Sr2BiAlO6 in Fm-3m by HSE -> calculated least direct gap 1.89 eV, calculated band gap with spin-orbit coupling 1.93 eV, calculated least direct gap with spin-orbit coupling 1.93 eV
monoclinic BaCrRbS4 in P21/m, No. 11 by HSE -> calculated least direct gap 1.00 eV
Sc2Ti2O5Se2 in I4/mmm by HSE -> calculated least direct gap 1.29 eV, calculated band gap with spin-orbit coupling 1.16 eV, calculated least direct gap with spin-orbit coupling 1.16 eV
orthorhombic Ag2AsNa4P in Amm2, No. 38 by HSE -> calculated least direct gap 1.28 eV, calculated band gap with spin-orbit coupling 1.24 eV
monoclinic BiF5Zn in C2/c, No. 15 by HSE -> calculated least direct gap 5.64 eV, calculated band gap with spin-orbit coupling 5.00 eV, calculated least direct gap with spin-orbit coupling 5.00 eV
tetragonal C2N10Sr11 in P42/mnm, No. 136 by HSE -> calculated least direct gap 1.35 eV, calculated band gap with spin-orbit coupling 1.35 eV
tetragonal FeGe2O4 in P4122, No. 91 by HSE -> calculated least direct gap 2.61 eV
monoclinic C2H5Cu2N5O5S in P21/c, No. 14 by HSE -> calculated least direct gap 3.27 eV
CsRb2CuO2 in Pnnm by HSE -> calculated least direct gap 3.08 eV, calculated band gap with spin-orbit coupling 3.02 eV
monoclinic InK3S6Y2 in C2/m, No. 12 by HSE -> calculated least direct gap 3.20 eV, calculated band gap with spin-orbit coupling 2.96 eV
Cs4US4 in I-42m by HSE -> calculated least direct gap 2.97 eV
tetragonal Cs2F3Rb in I4/mmm, No. 139 by HSE -> calculated least direct gap 7.48 eV, calculated band gap with spin-orbit coupling 7.18 eV
Ba3Lu2MoO9 in P-3m1 by HSE -> calculated least direct gap 3.09 eV, calculated band gap with spin-orbit coupling 3.03 eV, calculated least direct gap with spin-orbit coupling 3.03 eV
rhombohedral Cl6CsRb2Tl in R-3, No. 148 by HSE -> calculated least direct gap 4.07 eV, calculated band gap with spin-orbit coupling 3.91 eV, calculated least direct gap with spin-orbit coupling 4.06 eV
rhombohedral Cl6Na2Os in R-3, No. 148 by HSE -> calculated least direct gap 1.66 eV
hexagonal Gd3LiS7Si in P63, No. 173 by HSE -> calculated least direct gap 3.00 eV
orthorhombic C14H16O2Pd in C2221, No. 20 by r²SCAN+rVV10 -> calculated least direct gap 2.33 eV
TlPbBiCl6 in P-31c by HSE -> calculated least direct gap 3.69 eV, calculated band gap with spin-orbit coupling 2.82 eV, calculated least direct gap with spin-orbit coupling 2.82 eV
CsCuCdS2 in Cmme by HSE -> calculated least direct gap 3.51 eV, calculated band gap with spin-orbit coupling 3.22 eV
rhombohedral AgBr6LiMn2 in R3, No. 146 by HSE -> calculated least direct gap 4.16 eV
Mg3Cd(CO3)4 in R32 by r²SCAN -> calculated least direct gap 4.54 eV
monoclinic BiCa2Cl8Tl in P2/m, No. 10 by HSE -> calculated least direct gap 3.51 eV, calculated band gap with spin-orbit coupling 2.57 eV, calculated least direct gap with spin-orbit coupling 2.63 eV
C4H4BrN2NaO3 in C2/c by HSE -> calculated least direct gap 4.47 eV, calculated band gap with spin-orbit coupling 4.42 eV
monoclinic Pm2Rb3S6Sm in C2/m, No. 12 by HSE (remark: 4f levels left out) -> calculated least direct gap 3.46 eV
monoclinic As3Bi2K3O12 in C2/c, No. 15 by r²SCAN -> calculated least direct gap 4.11 eV, calculated band gap with spin-orbit coupling 3.45 eV
rhombohedral O24P6SbTa3 in R3, No. 146 by HSE -> calculated least direct gap 3.58 eV, calculated band gap with spin-orbit coupling 3.51 eV, calculated least direct gap with spin-orbit coupling 3.51 eV
FeTe2O5Br in P21/c by HSE -> calculated least direct gap 2.91 eV, calculated band gap with spin-orbit coupling 2.85 eV
monoclinic Li2Se4SrTh in P2/m, No. 10 by r²SCAN+rVV10 -> calculated least direct gap 2.03 eV, calculated band gap with spin-orbit coupling 1.97 eV
Pb5(PO4)3Br in P63/m by r²SCAN -> calculated least direct gap 3.96 eV, calculated band gap with spin-orbit coupling 3.28 eV
trigonal Br6MgNpRb in P-31c, No. 163 by r²SCAN+rVV10 -> calculated least direct gap 2.00 eV, calculated band gap with spin-orbit coupling 1.84 eV
monoclinic Br3NTh2 in C2/m, No. 12 by HSE -> calculated least direct gap 0.85 eV, calculated band gap with spin-orbit coupling 0.74 eV
rhombohedral LiPmTe2 in R-3m, No. 166 by HSE (remark: 4f levels left out) -> calculated least direct gap 2.63 eV, calculated band gap with spin-orbit coupling 1.10 eV, calculated least direct gap with spin-orbit coupling 2.37 eV